third TS of the aqueous AlCl2(H2O)-PH2 + H3PO4 reaction (Al-P bond-breaking pathway, cluster model of AlP), 3 further explicit waters, etchant at 1 mol/L, a path on which the metal first binds the new group; at this point: H transfer by B3LYP-D4/C-PCM → Al–P distance to the leaving group 2.557 Å, modulus of the imaginary frequency ωi 578 cm⁻¹